Computed values

Compound  Space group  Theory  Remark  Result
monoclinic K3Ni2SbO6  No. 12  HSE06  -  computed minimum direct energy gap 4.28 eV; computed band gap with SOC 4.23 eV
tetragonal Ca2MnIr4Si3  No. 115  r²SCAN  metallic, and in good metals electrons carry most of the heat  ratio of bulk modulus to shear modulus 2.48; vl 5.02 km s⁻¹; shear sound velocity 2.57 km s⁻¹; average elastic wave velocity vm 2.88 km s⁻¹; Debye temperature 334 K; minimum lattice thermal conductivity 0.86 W/mK
trigonal Ba3O2S  No. 164  r²SCAN  -  rate of change of the band gap with pressure -27.1 meV/GPa; computed V(dE_g/dV) 1.67 eV; computed change in the smallest direct energy gap per unit volumetric strain 1.93 eV; bulk modulus of elasticity 61.4 GPa
orthorhombic LiMgPaS4  No. 74  r²SCAN  -  electron DOS mass mde 7.9 m_e; conduction band effective density of states Nc at room temperature 5.5e+20 per cm³; CB1–CB2 separation 0.04 eV; hole effective mass 1.7 m_e; density of states effective mass of holes 5.2 m_e; effective density of states in the valence band at room temperature 3e+20 per cm³
tetragonal MnCoGa2  No. 123  r²SCAN  -  highest spin moment in any atom-centred sphere 3.38 μ_B
monoclinic C8H11N3O4  No. 4  r²SCAN+rVV10  -  b-axis hole effective mass 14 m_e; hole mass mh at 11 degrees from [101] 26 m_e; hole mass mh at 2 degrees from [10−1] 45 m_e
rhombohedral Li2CrPoO6  No. 146  HSE06  -  computed energy band gap 2.44 eV
hexagonal Hf3Ti2Pt3  No. 193  r²SCAN  -  computed energy band gap 0.00 eV
(ClO2)BF4  Cc  r²SCAN+rVV10  -  electron effective mass at 4° from the normal to the bc plane 4.9 m_e; conduction-band effective mass along b 6.8 m_e; me* at 4° from c 20 m_e
monoclinic iron dititanate  No. 15  r²SCAN+U  -  electron DOS mass mde 8.4 m_e; conduction band effective density of states Nc at room temperature 6.1e+20 per cm³; ΔE to next CB (same spin) 0.00 eV; hole effective mass 5.4 m_e; density of states effective mass of holes 6.7 m_e; effective density of states in the valence band at room temperature 4.4e+20 per cm³
SrLa3Al2  Pmc21  r²SCAN  -  E_form -0.26 eV atom⁻¹
CsNdCdTe3  Cmcm  r²SCAN+rVV10  -  Bader volume averaged over Cs sites 39.7 Å³; Bader volume averaged over Nd sites 21.3 Å³; Bader volume averaged over Cd sites 22.7 Å³; Bader volume averaged over Te sites 48.8 Å³
Pt3B  Imm2  r²SCAN  -  Re εr at 633 nm wavelength -8.0; imaginary permittivity ε″ at 633 nm 17
cubic ScNbRu2  No. 225  r²SCAN  -  R(450 nm) 56 %; R(550 nm) 55 %; R(633 nm) 56 %; R(650 nm) 56 %
tetragonal Ca2NiZn3Ge4  No. 115  r²SCAN  -  interband ε2 averaged over 800–2500 nm 27
monoclinic TlBeCl3  No. 12  HSE06  -  computed energy band gap 4.93 eV